Simulation summary

HF adsorbed on Si-terminated Mo5Si3(110)
functional: detailed balance with unit sticking on r2SCAN+rVV10//rev-vdW-DF2
remark: the same calculation in rev-vdW-DF2 missed its lab check on binding energies
log10 of the desorption rate constant in s⁻¹ (200 °C): 11.7
log10 of the desorption rate constant in s⁻¹ (300 °C): 12.0
log10 of the desorption rate constant in s⁻¹ (400 °C): 12.2

CH2CO on Ru(0001)
functional: detailed balance with unit sticking on rev-vdW-DF2
remark: this method missed its lab check on binding energies
log10 of the desorption rate constant in s⁻¹ (200 °C): -3.8
log10 of the desorption rate constant in s⁻¹ (300 °C): -0.1
log10 of the desorption rate constant in s⁻¹ (400 °C): 2.5